[r2SCAN] ScSeTe (P-1): transverse sound velocity vt of the polycrystalline aggregate = 2.165 km/s, elastic Debye temperature θD = 240.0 K